DFT results

At the transition-state theory on r2SCAN+rVV10 level, bis(tert-butylimido)bis(dimethylamido)molybdenum adsorbed on a full inhibitor layer of aniline (bound by aniline → C6H6N* + ½ H2; 2.0 per nm²), less one molecule per cell, on clean W(110) (1.48 nm² cell, gas at 10 Pa) (remark: not checked against measurements; with estimated vibrations) shows a log10 of the equilibrium fractional coverage by the intact molecule, ignoring reactions (250 °C) of 0.0.

According to DFT (r2SCAN), an additional beryllium atom in the amorphous SiO2 matrix (charge +1, mean over cells' lowest sites) (remark: a learned potential made the glass; charge or spin leaves the guest in some cells) has a Bader charge of Be of 1.77 e and a net spin moment of 1 μB.

At the ωB97X-D3(BJ) level, gaseous GeCl3(dmae) (name: trichloro(2-dimethylaminoethoxy)germane) shows a shortest Ge-Cl distance (center to ligand) of 2.155 Å, a longest Ge-Cl distance (center to ligand) of 2.168 Å, a Ge-O distance of 1.778 Å, a Ge-N distance of 2.283 Å, a smallest Cl-Ge-Cl angle of 96 degrees and a largest Cl-Ge-Cl angle of 112 degrees.

At the DFT (r2SCAN) level, an O atom (bonded to 1 In, 1 Ga and 1 Zn; 2.65 Å from the defect) at an O vacancy (charge 0; the missing O was bonded to 2 In, 1 Ga and 1 Zn; nearest metals Zn at 1.5 Å, Ga at 1.6 Å, In at 2.3 Å, In at 2.6 Å and Zn at 3.8 Å) in low-density a-InGaZnO4 model with ρ = 5.53 g·cm⁻³ (remark: such values missed their lab check; a learned potential made the glass) shows a quadrupole coupling C_Q of ¹⁷O of 4.65 MHz and a field-gradient asymmetry η of 0.32.

According to PBEsol on HSE06 geometries, an Al–vacancy defect pair (Al(Ti)–V(O)) in rutile titania [P42/mnm] (charge +2, spin 1/2, about C1 symmetry, nucleus: Ti with 6 O at 1.87 to 2.18 Å, 2.18 Å from the atom with the most spin) has an isotropic ⁴⁷Ti hyperfine coupling a of 1.97 MHz, an axial ⁴⁷Ti hyperfine coupling b (A∥ = a + 2b) of -0.14 MHz, a quadrupole coupling eQVzz/h of ⁴⁷Ti of -18.8 MHz and a net spin on the atom (in its Voronoi cell) of -0.018 electrons.

According to CCSD(T)-corrected RPA+rSE//r2SCAN+rVV10, NH3 on a-Si3N4 with 4.3 F and 4.3 NH per nm² (coverage 0.86 per nm², intact) (remark: not checked against measurements; one small patch, and a learned potential made the glass; the surface is metastable, as it has a lower form) has an adsorption energy (negative if bound) of -0.75 eV.

According to r2SCAN-D4//ωB97X-D3(BJ), the gas-phase dissociative electron attachment e⁻ + WCl5(OiPr) → WCl5 + OiPr⁻ (remark: not checked against measurements) has a thermochemical threshold energy at 0 K of 1.41 eV.

According to PBEsol ΔSCF on r2SCAN+rVV10 geometries, an F atom (bonded to B) of intact adsorbed BF3 on OH-terminated m-HfO2(-111) (terminal OH: 2.3 nm⁻², bridging OH: 2.3 nm⁻²) (coverage 0.76 per nm²) (remark: not checked against measurements) has a core-level F 1s binding-energy shift (relative to F bonded to B in gaseous BF3) of -3.36 eV.

According to r2SCAN-D4//ωB97X-D3(BJ), the gas-phase dissociative ionization e⁻ + Si(NMe2)3(OMe) → Si(NMe2)3 + OCH3⁺ (rearranged) + 2 e⁻ (remark: not checked against measurements) has a thermochemical threshold energy at 0 K of 12.24 eV.

At the rev-vdW-DF2 level, Al(ads) on RuAl(100) with Al termination (1.07 nm² cell) (remark: not checked against measurements; at best metastable in rev-vdW-DF2) shows a mean formation energy per adsorbate (14.9 per nm², against Al(s)) of 0.03 eV and a mean formation energy per adsorbate (16.7 per nm², against Al(s)) of 0.09 eV.

At the harmonic transition-state theory on optB88-vdW//rev-vdW-DF2 level, the reaction AlCpCl* → AlCl* + (Cp)* on Al/Ir-terminated IrAl(110) (remark: the same calculation in rev-vdW-DF2 missed its lab check on barriers) shows a log10 of the forward rate constant in s⁻¹ (200 °C) of 9.4, a log10 of the forward rate constant in s⁻¹ (300 °C) of 10.2, a log10 of the forward rate constant in s⁻¹ (400 °C) of 10.7 and a log10 of the backward rate constant in s⁻¹ (300 °C, per site at unit coverages) of 10.4.

At the r2SCAN ΔSCF level, an In atom (with a share of the trapped electrons; neighbours O at 2.07, 2.16, 2.19 and 2.23 Å; nearest metal In at 2.94 Å; 2.0 Å from the defect) at an O vacancy (charge 0; the missing O was bonded to 3 In; nearest metals In at 1.6 Å, In at 2.0 Å, In at 2.2 Å, Ga at 3.0 Å and Zn at 3.2 Å) in a-InGaZnO (In:Ga:Zn = 4:2:3) (remark: not checked against measurements; a learned potential made the glass) shows a core-level In 3d binding-energy shift (relative to its element's mean in the defect-free film) of -0.16 eV.